Simulation summary

## SiH3SiH2SiH2 adsorbed on Si-terminated NbSi2(10-12) precovered with 5.2 I per nm², 1.53 nm² cell
optB88-vdW//rev-vdW-DF2 results
remark: the same calculation in rev-vdW-DF2 missed its lab check on clean surfaces; the layer rearranges into a higher form than its reference, and a lower one may exist
ΔE_form (ref. SiH4(g) and H2(g)): -0.81 eV

## Hf on In's site near the interface of amorphous HfO2 on amorphous In3GaZn2O8, 0.8 Å into the amorphous In3GaZn2O8 from interface 2, at a site bonded to 6 O, Fermi level at the VBM of amorphous In3GaZn2O8, against hcp Hf and tetragonal In
HISS results
remark: one site in one model; a hybrid's energy for a metal is a doubtful reference; not checked against measurements
E_f (q = +1): -8.69 eV

## an O vacancy near the interface of amorphous ZrO2 on amorphous Al2O3, 2.0 Å into the amorphous ZrO2 from interface 1, at a site bonded to 3 Zr, Fermi level at the VBM of amorphous ZrO2, against O2 molecules
DFT-HSE06 results
remark: one site in one model; a lower electronic state wasn't relaxed; not converged with the cell's size; not checked against measurements
E_f (q = -2): 15.73 eV

## an N vacancy near the interface of Al2SiO5 on GaN(0001), 1.5 Å into the GaN from interface 1, the Ga face, (0001), of GaN against Al2SiO5, at a site bonded to 4 Ga, Fermi level at the VBM of GaN, against N2 molecules
DFT-r2SCAN results
remark: one site in one model; the defect moves or rebonds away from this site; not checked against measurements
E_f (q = +1): 1.29 eV

## an O vacancy near the interface of Al2O3 on In-terminated InP(001), 4.6 Å into the amorphous Al2O3 from interface 1, the upper cation-terminated (001) face of InP against Al2O3, at a site bonded to 3 Al, Fermi level at the VBM of InP, against O2 molecules
DFT-r2SCAN results
remark: one site in one model; a charge may be bound only by the small cell; a lower structure may be missing; not checked against measurements
E_f (q = +2): 1.88 eV

## SiH2I adsorbed on Ni-terminated δ-Ni2Si(100) (axes b < a < c) precovered with 22.9 Ni per nm², simulation cell of 1.05 nm² in the surface plane
rev-vdW-DF2 results
remark: this method missed its lab check on clean surfaces; an adsorbed state may be short-lived
formation energy relative to SiH4(g), HI(g) and H2(g): -3.29 eV

## CHC(O)CCHC/Ir(100)
rev-vdW-DF2 results
remark: this method missed its lab check
formation energy relative to CH4(g), H2O(g) and H2(g): 5.00 eV

## Si on Al's site near the interface of Al2O3 on Si(001), 3.6 Å into the amorphous Al2O3 from interface 2, the lower (001) face of Si against Al2O3, at a site bonded to 4 O, Fermi level at the VBM of Si, against Si and fcc Al
DFT-HSE06 results
remark: one site in one model; includes a wider rearrangement of the stack; a hybrid's energy for a metal is a doubtful reference; not checked against measurements
E_f (q = +1): -0.57 eV

## F on O's site in amorphous InGaZnO4, at an O site originally bonded to In at 2.05 Å, In at 2.06 Å, In at 2.12 Å, Fermi level at the conduction band minimum, against ½F2 and ½O2
DFT-HSE06 results
remark: a learned potential made the glass; not checked against measurements; one site in one model; includes a lasting rearrangement of the glass
E_f (q = -1): 1.27 eV

## missing Si atom near the Al2O3/4H-SiC(0001) interface, 0.8 Å into the 4H-SiC from interface 1, the Si face, (0001), of 4H-SiC against Al2O3, at a site bonded to 3 C + 1 O, Fermi level at the VBM of 4H-SiC, against Si
DFT-HSE06 results
remark: one site in one model; includes a wider rearrangement of the stack; not checked against measurements
E_f (q = -2): 11.55 eV

## near-interface V_N, SiO2 on the polar faces of Al0.25Ga0.75N, 3.2 Å into the Al0.25Ga0.75N from interface 2, the N face, (000-1), of Al0.25Ga0.75N against SiO2, at a site bonded to 2 Al + 2 Ga, Fermi level at the VBM of Al0.25Ga0.75N, against N2 molecules
DFT-r2SCAN results
remark: one site in one model; includes a wider rearrangement of the stack; not converged with the cell's size; not checked against measurements
E_f (q = +1): 1.77 eV
E_f (q = 0): 4.75 eV

## O2 as a molecular interstitial in an amorphous oxide with cation composition In:Ga = 1:5, mean of sites neighboring voids, εF at the CBM, chemical potential set by O2 gas
HISS results
remark: a learned potential made the glass; not checked against measurements, and a related check on crystals missed; without dispersion
E_f (q = 0): 1.00 eV
E_f (q = -1): -0.53 eV
E_f (q = -2): -1.61 eV

## Al(C2H5) on Al-terminated ZrAl3(110) with the ZrAl₃-type (D0₂₃) structure
rev-vdW-DF2 results
remark: this method missed its lab check
formation energy, ΔE_form, using solid Al, CH4 gas and H2 gas as references: 0.85 eV

## N-on-O substitutional defect near the amorphous Al2O3/amorphous InGaZnO4 heterointerface, 1.8 Å into the amorphous InGaZnO4 from interface 2, at a site bonded to 2 In + 2 Zn, Fermi level at the VBM of amorphous InGaZnO4, against N2 molecules and O2 molecules
DFT-HSE06 results
remark: one site in one model; includes a wider rearrangement of the stack; not converged with the cell's size; an unsure charge correction; not checked against measurements
E_f (q = +5): -6.06 eV
E_f (q = +4): -4.16 eV
E_f (q = +3): -1.46 eV

## interstitial-type H defect near the boundary of non-crystalline La2O3 on non-crystalline SiO2, located 1.6 Å from interface 2 within a-La2O3, at q = +1 bonded to 1 La + 1 O, at q = -1 bonded to 3 La, EF at the amorphous La2O3 VBM, vs molecular H2
DFT-r2SCAN results
remark: one site in one model; the H stays a proton, with its electrons on the stack's own atoms; not checked against measurements
E_f (q = 0): 1.17 eV

## CH3N(CH3)CH2CH adspecies on the Al termination of NiAl(100)
optB88-vdW//rev-vdW-DF2 results
remark: the same calculation in rev-vdW-DF2 missed its lab check
formation energy relative to CH4(g), NH3(g) and H2(g): 1.97 eV